Computed values

According to r2SCAN's bands fitted to HSE06's (with spin-orbit coupling), In₄S₃ (Pnnm) (temperature: 300, bands: hse06, carriers: electrons, doping: 19) has a band gap of the bands used, in HSE06 with spin-orbit coupling of 1.13 eV.
According to r2SCAN's bands fitted to HSE06's (with spin-orbit coupling), PtRh₃SbTe₃Y₄ (R3m) (temperature: 600, bands: hse06, carriers: holes, doping: 19) has a band gap of the bands used, in HSE06 with spin-orbit coupling of 0.52 eV.
At the r2SCAN's bands fitted to HSE06's (with spin-orbit coupling) level, BiRh3S6 (P-31c) (temperature: 900, bands: hse06, carriers: holes, doping: 19) shows a band gap of the bands used, in HSE06 with spin-orbit coupling of 0.71 eV.
At the r2SCAN's bands fitted to HSE06's (with spin-orbit coupling) level, monoclinic gallium sesquisulfide (Cc) (temperature: 300, bands: hse06, carriers: electrons, doping: 19) shows a band gap of the bands used, in HSE06 with spin-orbit coupling of 2.95 eV.